Calculated properties

[hybrid DFT (HSE06)] cubic CaSn₃Se₄ (space group Pm3̄m, No. 221): calculated bandgap energy = 0.00 eV
[DFT (r2SCAN)] beta-Ca₃Al₂N₄: ρ_calc = 3.21 g/cm3, energy relative to competing phases = -10 meV per atom, cohesive energy E_c = 4.96 eV atom⁻¹ [measured: Ca3Al2N4 (monoclinic, first polymorph): density = 3.097 g/cm³ (single crystal, calculated from X-ray cell)]
[DFT (PBE)] orthorhombic KCuMnS₃ (space group Cmcm, No. 63): formation enthalpy = -0.65 eV atom⁻¹
[r²SCAN+rVV10] orthorhombic Sr₄N₂Cl₅ (space group Immm, No. 71): average volume per atom = 24.3 A^3/atom
[DFT (r2SCAN)] tetragonal MgPd₅P (space group P4/mmm, No. 123): magnetic moment = 0.00 μB/atom
[DFT (r2SCAN)] NaLiB2O4 (space group P21): calculated E_g^dir = 5.20 eV
[constrained RPA (on PBEsol's bands without spin)] monoclinic TlCu(SO₄)(OH) (space group P2₁/m, No. 11): ratio of the intersite electron-transfer energy cost to the hopping-induced orbital broadening = 5.32, correlation strength U/W of the frontier d bands from constrained RPA = 6.08, constrained-RPA on-site interaction U for the frontier d manifold = 3.2 eV
[hybrid DFT (HSE06)] orthorhombic Na₂MgH₄ (space group Pbam, No. 55): calculated bandgap energy = 4.47 eV